Simulation summary

Within MEAM (force field), Co6Pd (R-3m, No. 166) is found to have a volume of 12 A^3/atom.